r²SCAN run on cubic Lu2CrH6 (space group Fm-3m, #225) finished: V/N = 8.7 Å³ per atom
r2SCAN+U run on Ac3NiAl2O9 (space group P-3m1) finished: V/N = 11.7 Å³ per atom
r²SCAN run on SrPdAgSb2 (space group P4/nmm) finished: V/N = 24.7 Å³ per atom
r²SCAN run on orthorhombic AuGaS2 (space group Fdd2, #43) finished: V/N = 22.1 Å³ per atom
r²SCAN run on monoclinic La2ScGaO6 (space group P21/c, #14) finished: V/N = 12.6 Å³ per atom
r2SCAN+rVV10 run on monoclinic Rb2PbSeS (space group P21/m, #11) finished: V/N = 38.5 Å³ per atom
r²SCAN run on orthorhombic GdCoRu (space group Imma, #74) finished: V/N = 17.0 Å³ per atom
r²SCAN run on orthorhombic Zr2IrPt5 (space group Pbam, #55) finished: V/N = 16.1 Å³ per atom
r²SCAN run on tetragonal Ti3Co (space group I-42m, #121) finished: V/N = 15.2 Å³ per atom
r²SCAN run on orthorhombic Ba2Pd5Si4 (space group Fmmm, #69) finished: V/N = 20.3 Å³ per atom
r²SCAN run on tetragonal Pd12PtSn3 (space group P4/mmm, #123) finished: V/N = 15.8 Å³ per atom
r2SCAN+rVV10 run on monoclinic Ni3CoTe8 (space group C2/m, #12) finished: V/N = 22.7 Å³ per atom
r2SCAN+rVV10 run on HfNb2Te4Se2 (space group P3m1) finished: V/N = 27.8 Å³ per atom
r²SCAN run on tetragonal W2MoAl (space group P42/mmc, #131) finished: V/N = 15.3 Å³ per atom
r²SCAN run on orthorhombic RbLi2Be2H7 (space group Pnma, #62) finished: V/N = 11.2 Å³ per atom
r²SCAN run on Y3ScZn2 (space group Pmc21) finished: V/N = 24.4 Å³ per atom
r²SCAN run on orthorhombic YRh5Sb2 (space group Immm, #71) finished: V/N = 18.1 Å³ per atom
r2SCAN+rVV10 run on triclinic C9H17NO3 (space group P-1, #2) finished: V/N = 7.6 Å³ per atom
r²SCAN run on orthorhombic SrInAl (space group Ima2, #46) finished: V/N = 27.4 Å³ per atom
r²SCAN run on triclinic Na6P4O10·4H2O (space group P-1, #2) finished: V/N = 11.2 Å³ per atom
r²SCAN run on Y3ZrO (space group Pm-3m) finished: V/N = 23.3 Å³ per atom
r²SCAN run on monoclinic RbKZrO3 (space group C2/c, #15) finished: V/N = 19.4 Å³ per atom
r2SCAN+rVV10 run on CsPH2 (space group Imm2) finished: V/N = 25.7 Å³ per atom
r²SCAN run on orthorhombic Sc2FeIrGa4 (space group Amm2, #38) finished: V/N = 16.4 Å³ per atom
r²SCAN run on orthorhombic Mg3ZnIn2 (space group Ibam, #72) finished: V/N = 22.2 Å³ per atom
r²SCAN run on tetragonal YCo4Ga8 (space group I4/mmm, #139) finished: V/N = 14.2 Å³ per atom
r²SCAN run on orthorhombic PdCu4Ag (space group Cmmm, #65) finished: V/N = 13.0 Å³ per atom
r2SCAN+rVV10 run on Ga2Sn2Se5 (space group Pna21) finished: V/N = 26.6 Å³ per atom
r2SCAN+U+rVV10 run on monoclinic RbCoScCl6 (space group C2, #5) finished: V/N = 28.5 Å³ per atom
r²SCAN run on monoclinic Pd3AuB (space group C2/m, #12) finished: V/N = 14.3 Å³ per atom
r²SCAN run on BaGa2Al2 (space group I4/mmm) finished: V/N = 22.4 Å³ per atom
r2SCAN+rVV10 run on tetragonal AgAuIn2S4 (space group I-42m, #121) finished: V/N = 24.0 Å³ per atom